{"formula": "(H5O2)2(SeO4)", "sg": "P-42_1c", "xc": "r2SCAN+rVV10", "volume per atom [Å3/atom]": 9.4}
{"formula": "La2Pt6As", "sg": "C2/m", "xc": "r2SCAN meta-GGA", "real part ε1 of the complex permittivity for 633 nm light": -0.88, "imaginary part of the dielectric function at 633 nm": 20}
{"formula": "HfTiRh4Zn2", "sg": "P4/mmm", "xc": "r2SCAN meta-GGA", "ε2^inter(3 eV)": 20, "ε2^inter(5 eV)": 11}
{"formula": "Cs3Rb3ZnF8", "sg": "R-3m", "xc": "r2SCAN meta-GGA", "volume per atom [Å3/atom]": 23.9}
{"formula": "Au6ZnSn", "sg": "C2/m", "xc": "r2SCAN meta-GGA", "average Au Bader charge [e]": -0.26, "average Zn Bader charge [e]": 0.67, "average Sn Bader charge [e]": 0.87}
{"formula": "Al2AmCmO6", "sg": "Imm2", "xc": "r2SCAN meta-GGA", "DOS effective mass md* of the conduction band [m_0]": 2.5, "effective DOS Nc (T = 300 K) [cm^-3]": 9.9e+19, "gap to the next-higher conduction band in the same spin channel [eV]": 2.55, "energy separation to the opposite-spin conduction band minimum [eV]": 2.68, "hole effective mass mh* [m_0]": 2.7, "m*_DOS,h [m_0]": 2.4}
{"formula": "RbAlP2O7", "sg": "P-1", "xc": "r2SCAN shifted to the HSE06 gap", "direct absorption onset at α = 1 μm⁻¹ [eV]": 8.50, "theoretical absorption onset relative to the band gap [eV]": 1.26, "direct absorption onset at α = 10 μm⁻¹ [eV]": 9.51, "direct contribution to the absorption coefficient at 589 nm [per μm]": 0.00, "ideal solar cell efficiency η (thickness L = 0.5 μm, direct absorption) [%]": 0.0}
{"formula": "Fe3Al2B2", "sg": "P2/m", "xc": "r2SCAN meta-GGA", "E_f [eV per atom]": -0.29}
{"formula": "ThCoSi3", "sg": "I4mm", "xc": "r2SCAN meta-GGA", "magnitude of the Co quadrupole coupling constant [MHz]": 11.0, "highest ν_NQR(Co) [MHz]": 2.35}
{"formula": "Na2LuWO4(PO4)", "sg": "Ibca", "xc": "r2SCAN meta-GGA", "shortest P–O bond length [Å]": 1.53, "shortest W–O bond length [Å]": 1.77, "shortest Lu–O bond length [Å]": 2.22, "shortest Na–O bond length [Å]": 2.27}
{"formula": "Ca4Pd3Ag", "sg": "P4/mmm", "xc": "r2SCAN meta-GGA", "reflectivity (450 nm) [%]": 50, "reflectivity (550 nm) [%]": 70, "reflectivity (633 nm) [%]": 78, "reflectivity (650 nm) [%]": 78}
{"formula": "sodium hexafluorophosphate (NaPF6)", "sg": "Fm-3m", "xc": "r2SCAN meta-GGA", "modulus of rigidity (G) [GPa]": 11.2, "elastic modulus [GPa]": 29.5, "transverse contraction ratio": 0.32, "density [g/cm³]": 2.39, "hydrostatic bulk modulus [GPa]": 26.9, "universal anisotropy index (5G_V/GR + KV/KR − 6)": 6.1, "expt.": "density = 2.505 g/cm³ (cubic)"}
{"formula": "Tl2TcF6", "sg": "P-3m1", "xc": "r2SCAN meta-GGA", "splitting between the top valence band and the next same-spin band [eV]": 0.00}
{"formula": "Li2UBr6", "sg": "C2/m", "xc": "r2SCAN+U", "effective electron mass at 4° to the [101] direction [m_0]": 8.3, "effective mass of electrons along the crystallographic b axis [m_0]": 11, "effective electron mass at 4° to the [10−1] direction [m_0]": 27}
{"formula": "LaSnOS2", "sg": "P4/nmm", "xc": "r2SCAN meta-GGA", "E_f [eV per atom]": -1.91}
{"formula": "ZrAgAu", "sg": "P-6m2", "xc": "r2SCAN meta-GGA", "volume per atom [Å3/atom]": 18.5}